monolayer of ZrOI2 isostructural with NbOI2, relaxed from a polar initial structure / PBEsol with spin-orbit coupling (remark: not checked against measurements; it has no polar well) / valence band maximum at the Γ point with respect to the top-surface vacuum level -5.601 eV / conduction band minimum at Γ relative to the top vacuum level -4.734 eV
AbC/BcA-stacked SnSSe over ZrS2 (Se, Sn and S planes from the bottom up), site letters run upward, cations lowercase and anions uppercase, layers constrained to equal in-plane lattice constants / HSE06 on r²SCAN+rVV10 geometries (remark: not checked against measurements) / valence band maximum at the Γ point with respect to the top-surface vacuum level -6.816 eV / contribution of layer 1 from the bottom to the valence band maximum 0.00 % / contribution of layer 2 from the bottom to the valence band maximum 100 % / conduction band edge at M with respect to the vacuum level above the slab -5.458 eV / share of the CBM partial charge density in layer 1 from the bottom 84 % / share of the CBM partial charge density in layer 2 from the bottom 16 %
bilayer of GaSe-type Ga2SeTe (Te-Ga-Ga-Se from the bottom) on ZrSe2 in AbC AccA stacking, site letters run upward, cations lowercase and anions uppercase, layers constrained to equal in-plane lattice constants / rev-vdW-DF2 with spin-orbit coupling (remark: not checked against measurements; rough, as the gap is nearly or fully closed) / valence band maximum at the Γ point with respect to the top-surface vacuum level -5.002 eV / contribution of layer 1 from the bottom to the valence band maximum 1 % / contribution of layer 2 from the bottom to the valence band maximum 99 % / conduction band edge at M with respect to the vacuum level above the slab -5.291 eV / share of the CBM partial charge density in layer 1 from the bottom 99 % / share of the CBM partial charge density in layer 2 from the bottom 1 %
a 5-layer stack of InSe in AbbA BccB CaaC BccB CaaC stacking, sites lettered from the bottom, anions in capitals / HSE06 on r²SCAN+rVV10 geometries (remark: not checked against measurements) / VBM energy at 0.09 of the Γ→M path referenced to the vacuum level above -5.879 eV / contribution of layer 1 from the bottom to the valence band maximum 10 % / contribution of layer 2 from the bottom to the valence band maximum 24 % / contribution of layer 3 from the bottom to the valence band maximum 31 % / contribution of layer 4 from the bottom to the valence band maximum 25 % / contribution of layer 5 from the bottom to the valence band maximum 10 %
a bilayer of MoSSe (Se-Mo-S from the bottom) on MoSSe (S-Mo-Se from the bottom) in AbA BcB stacking, at -2% biaxial strain, sites lettered from the bottom, anions in capitals / optB86b-vdW (remark: not checked against measurements) / valence-band maximum (VBM) vs. vacuum above the slab -6.118 eV / conduction band edge E_c relative to the vacuum level on the upper side -4.767 eV
a bilayer of GaSe-type In2SSe (S-In-In-Se from the bottom) in AbbA CbbC stacking, sites lettered from the bottom, anions in capitals / optB86b-vdW (remark: not checked against measurements) / valence-band maximum (VBM) vs. vacuum above the slab -5.811 eV / conduction band edge E_c relative to the vacuum level on the upper side -4.695 eV
AbC/BcA-stacked HfSSe over SnS2 (S, Hf and Se planes from the bottom up), site letters run upward, cations lowercase and anions uppercase, layers constrained to equal in-plane lattice constants / rev-vdW-DF2 with spin-orbit coupling (remark: not checked against measurements) / valence band maximum at the Γ point with respect to the top-surface vacuum level -5.769 eV / contribution of layer 1 from the bottom to the valence band maximum 0.00 % / contribution of layer 2 from the bottom to the valence band maximum 100 % / conduction band edge at M with respect to the vacuum level above the slab -5.458 eV / share of the CBM partial charge density in layer 1 from the bottom 75 % / share of the CBM partial charge density in layer 2 from the bottom 25 %
a parallel bilayer of MoSi2N4 in AbBcBbA BcCaCcB stacking, at +2% biaxial strain, sites lettered from the bottom, anions in capitals / optB86b-vdW (remark: not checked against measurements) / valence-band maximum (VBM) vs. vacuum above the slab -5.189 eV / conduction band edge E_c relative to the vacuum level on the upper side -4.041 eV
bilayer of α-In2Se3-type Ga2Te3 (fourfold side down) in AbBcA BcCaB stacking, bottom-up stacking notation, uppercase anions / LDA (remark: not checked against measurements; rough, as the gap is nearly or fully closed; a layer's own planes slip at some shifts, so it may keep its form only by symmetry) / valence-band maximum (VBM) vs. vacuum above the slab -5.248 eV / conduction band edge E_c relative to the vacuum level on the upper side -5.375 eV
bilayer of α-In2Se3-type In2Te3 (fourfold side down) in AbBcA BaAcB stacking, bottom-up stacking notation, uppercase anions / rev-vdW-DF2 (remark: not checked against measurements; rough, as the gap is nearly or fully closed; a layer's own planes slip at some shifts, so it may keep its form only by symmetry) / valence-band maximum (VBM) vs. vacuum above the slab -5.639 eV / conduction band edge E_c relative to the vacuum level on the upper side -5.615 eV
bilayer of GaSe-type GaInS2 (S-Ga-In-S from the bottom) on ZrS2 in AbC BccB stacking, site letters run upward, cations lowercase and anions uppercase, layers constrained to equal in-plane lattice constants / rev-vdW-DF2 (remark: not checked against measurements) / valence-band maximum (VBM) vs. vacuum above the slab -6.703 eV / conduction band edge E_c relative to the vacuum level on the upper side -5.794 eV
monolayer H-MoTe2 on a monolayer of polar CuBiP2S6, √3×√3 on 1×1 cells, rotated by 30°, the polar layer strained to fit, the polar layer's dipole towards H-MoTe2, which lies on its side with the Cu / rev-vdW-DF2 (remark: not checked against measurements) / valence-band maximum (VBM) vs. vacuum above the slab -5.095 eV / conduction band edge E_c relative to the vacuum level on the upper side -3.945 eV
top-layer PtSSe (S-Pt-Se from the bottom) over bottom-layer GaS, AbbA CbA stacking, site letters run upward, cations lowercase and anions uppercase, layers constrained to equal in-plane lattice constants / optB86b-vdW (remark: not checked against measurements) / valence-band maximum (VBM) vs. vacuum above the slab -5.346 eV / conduction band edge E_c relative to the vacuum level on the upper side -4.211 eV
single ZrS2 sheet on a polar monolayer Al2Se3 substrate of the α-In2Se3 structure type, 1×1 ZrS2 on the octahedral side of a 1×1 polar layer, the latter strained to match with its dipole pointing away from the interface / optB86b-vdW (remark: not checked against measurements) / valence-band maximum (VBM) vs. vacuum above the slab -6.409 eV / conduction band edge E_c relative to the vacuum level on the upper side -5.480 eV
AbC AcB-stacked ZrSSe on ZrSe2, with ZrSSe ordered S-Zr-Se from the bottom, site letters run upward, cations lowercase and anions uppercase, layers constrained to equal in-plane lattice constants / LDA (remark: not checked against measurements; rough, as the gap is nearly or fully closed) / valence-band maximum (VBM) vs. vacuum above the slab -5.611 eV / conduction band edge E_c relative to the vacuum level on the upper side -5.477 eV
bilayer of GaSe-type GaInTe2 (Te-In-Ga-Te from the bottom) on GaSe-type GaInTe2 (Te-Ga-In-Te from the bottom) in AbbA BccB stacking, bottom-up stacking notation, uppercase anions / rev-vdW-DF2 with spin-orbit coupling (remark: not checked against measurements) / valence band maximum with respect to the top-side vacuum level, at 0.16 of the Γ→K distance -5.045 eV / contribution of layer 1 from the bottom to the valence band maximum 48 % / contribution of layer 2 from the bottom to the valence band maximum 52 % / conduction band minimum at Γ relative to the top vacuum level -4.339 eV / share of the CBM partial charge density in layer 1 from the bottom 51 % / share of the CBM partial charge density in layer 2 from the bottom 49 %